Calculated properties

Compound; Space group; Case; Functional; Remark; Lowest thermodynamically stable charge state [e]
rhombohedral LaAlO3; R-3c; interstitial Ag; r2SCAN with HSE06 band edges; "a further charge may be stable; a lower state may be missing; the guest may have taken a host atom's site"; -1
MgSe8Zn7; F-43m; arsenic atom occupying a zinc lattice site, ordered alloy, Wyckoff position 4b, coordinated by 4 Se at an average distance of 2.47 Å; DFT-HSE06; -; -1
Ga3AlP4; P-43m; Pt on Ga's site, an ordered alloy; DFT-HSE06; a charge may not be stable; -3
periclase (MgO); -; bismuth atom occupying a magnesium lattice site; DD-RSH-CAM; -; -3
HfO4Si; I4_1/amd; argon interstitial defect; DD-RSH-CAM; "the carriers may be the host's own; a lower state may be missing; this method missed its lab check"; -2
monoclinic As2Se3; P2_1/c; gold interstitial defect; DD-RSH-CAM; "a lower state may be missing; this method missed its lab check"; -1